{"formula": "Lu₂O₃(110) [Ia3̄] grown on MgTiO₃(101̄4) [R3̄]", "xc": "r²SCAN+rVV10", "work of separation W_sep [J/m^2]": 1.74, "shortest interatomic distance across the interface [Å]": 1.86, "interface dipole (ID) [eV]": -1.61}
{"formula": "NiAl(110) [Pm3̄m] contact on BaTiF₆(112̄0) [R3̄m]", "xc": "r²SCAN+rVV10 with HSE06 band edges", "remark": "this method failed a lab check: a barrier's change between two metals on one substrate", "Schottky barrier height for electrons [eV]": 0.594, "Schottky barrier height for holes [eV]": 6.04}
{"formula": "stage-1 rubidium graphite", "xc": "r2SCAN", "−ΔE for reaction with Mg(s) [eV per Mg atom]": 0.00, "first-step magnesium uptake by weight of starting material [%]": 0.0}
{"formula": "P-3m1 Sb2Te(0001) on R-3 NaBiO3(0001)", "xc": "r²SCAN+rVV10", "shortest interatomic distance across the interface [Å]": 3.16, "interface dipole (ID) [eV]": 0.0673}